Q: What does r²SCAN give for Ba₂AuGa₄Al₃ in No. 115?
A: The Ba 5p orbital occupancy per atom is 5.9, the Ba 5p-band center vs. EF (occupied states) is -13.41 eV, the Au 5d orbital occupancy per atom is 9.6, the Au 5d-band center vs. EF (occupied states) is -4.70 eV, the Ga 4s orbital occupancy per atom is 1.2 and the Ga 4s-band center vs. EF (occupied states) is -6.34 eV.

Q: What does r²SCAN give for Sc(SO₄)Cl in No. 129?
A: The O 2p orbital occupancy per atom is 4.9 and the mean energy of the filled oxygen 2p states measured from the valence band edge is -2.96 eV.

Task: estimate the r²SCAN result for Pd₁₄CuBi in No. 38.
Answer: Bi 6p orbital occupancy per atom 3.0 and Bi 6p-band center vs. EF (occupied states) -4.80 eV

Q: What does r²SCAN give for Mg₄IrIn in No. 15?
A: The Ir 5d orbital occupancy per atom is 8.6, the Ir 5d-band center vs. EF (occupied states) is -2.74 eV, the In 5s orbital occupancy per atom is 1.7, the In 5s-band center vs. EF (occupied states) is -5.63 eV, the In 5p orbital occupancy per atom is 3.6 and the In 5p-band center vs. EF (occupied states) is -2.29 eV.

Q: What does r²SCAN+rVV10 give for C₄H₃₂N₂O₂₀P₄Zn in No. 2?
A: The N 2p orbital occupancy per atom is 3.9, the mean energy of the filled nitrogen 2p states measured from the valence band edge is -6.68 eV, the H 1s orbital occupancy per atom is 0.4, the mean energy of the filled hydrogen 1s states measured from the valence band edge is -6.11 eV, the Zn 3d orbital occupancy per atom is 10 and the mean energy of the filled zinc 3d states measured from the valence band edge is -3.16 eV.

Task: estimate the r²SCAN result for Sr2ZnRhO6 in I4/m.
Answer: Zn 3d orbital occupancy per atom 9.9, mean energy of the filled zinc 3d states measured from the valence band edge -4.61 eV, Rh 4d orbital occupancy per atom 6.5, mean energy of the filled rhodium 4d states measured from the valence band edge -4.81 eV, O 2p orbital occupancy per atom 5.1 and mean energy of the filled oxygen 2p states measured from the valence band edge -2.23 eV

Q: What does r²SCAN give for Ru₂GaGe in No. 225?
A: The Ge 4s orbital occupancy per atom is 1.2, the Ge 4s-band center vs. EF (occupied states) is -9.78 eV, the Ge 4p orbital occupancy per atom is 2.5 and the Ge 4p-band center vs. EF (occupied states) is -4.60 eV.

Q: What does r²SCAN+U+rVV10 give for CsNiFe₂Cl₈ in No. 12?
A: The Cs 5p orbital occupancy per atom is 6.0, the Cs 5p-band center vs. EF (occupied states) is -7.41 eV, the Ni 3d orbital occupancy per atom is 8.3, the Ni 3d-band center vs. EF (occupied states) is -4.46 eV, the Fe 3d orbital occupancy per atom is 6.0 and the Fe 3d-band center vs. EF (occupied states) is -5.49 eV.